{"compound": "clean (111) surface of copper", "system": "dichlorodimethylsilane adsorbed, 0.88 nm² cell", "method": "transition-state theory on r²SCAN+rVV10", "activation energy for molecular desorption from the Arrhenius equation at 250 °C [eV]": 0.44, "log₁₀ of the Arrhenius prefactor for desorption of the intact molecule, in s⁻¹, at 250 °C": 15.9, "log10(k_des/s⁻¹) for molecular desorption at 150 °C": 10.6, "log10(k_des/s⁻¹) for molecular desorption at 250 °C": 11.6, "log10(k_des/s⁻¹) for molecular desorption at 350 °C": 12.3, "log10(k_des/s⁻¹) for molecular desorption at 450 °C": 12.7}
{"compound": "amorphous HfO2 with 6.7 F per nm²", "system": "reaction [C2H6N]* + MoO2Cl2 → Cl* + [C2H6N]MoO2Cl at a full inhibitor layer of (dimethylamino)trimethylsilane (bound by SiMe3(NMe2) + F* → C2H6N* + SiC3H9F; 2.5 per nm²), less one molecule per cell,, 1.19 nm² cell, gas at 10 Pa", "method": "transition-state theory on HSE06-D3(BJ)//r²SCAN+rVV10", "remark": "not checked against measurements; one patch of a glass that a learned potential made; other bonds change too; the slab has a lower form; with estimated vibrations", "base-10 logarithm of the per-site net rate in s⁻¹ at 250 °C, assuming no competing reactions": -9.0, "base-10 logarithm of the per-site net rate in s⁻¹ at 400 °C, assuming no competing reactions": -7.1, "base-10 logarithm of the per-site net rate in s⁻¹ at 550 °C, assuming no competing reactions": -5.9}